Within DFT-r2SCAN, the (10-14) surface of KYTe2 [R-3m] is found to have a surface energy of 0.3 J/m2.

Li2ZnS2 (lithium zinc sulfide) [P3m1] was studied in DFT-r2SCAN, where its energy of formation equals -1.3 eV/atom.

Within DFT-r2SCAN, GeSi2O6 [C2/c] is found to have a volume of 13 Å³/atom.

HfTa2Sb (hafnium tantalum antimonide) [P4_2/mmc] was studied in r2SCAN+rVV10, where its energy of formation equals -0.2 eV/atom.

BaHg3Ti4O12 (barium mercury titanium oxide) [Im-3] was studied in DFT-r2SCAN, where its energy of formation equals -2.4 eV/atom.

The (100) surface plane of calcium metatantalate (CaTa2O6) [P4_2/mnm] was studied in DFT-r2SCAN, where its surface energy equals 0.9 J/m2.

YAuO2 [P2/c] was studied in DFT-r2SCAN, where its shear modulus equals 46 GPa and its Young's modulus equals 122 GPa.

CsCu2VO4 (cesium copper vanadium oxide) [I-42d] was studied in r2SCAN+U, where its shear modulus equals 7 GPa and its Young's modulus equals 18 GPa.

Within r2SCAN+rVV10, MoSi2-type Hf2Cu [I4/mmm] is found to have a theoretical band gap of 0.0 eV.

Within DFT-PBEsol, Cu6Zn2Al [Immm] is found to have a phonon-limited resistivity at 300 K of 4 μΩ cm.

BaLa4Si3O13 [P6_3] was studied in r2SCAN, Reuss's bound at 300 K, where its Reuss bulk modulus at 300 K by r2SCAN equals 115.7 GPa.

BaZnSnWO6 [R3m] was studied in the Bethe-Salpeter equation (on r2SCAN's bands, from G0W0's gap), where its theoretical photon energy of the first bright exciton (counted from G0W0's gap) equals 3.59 eV.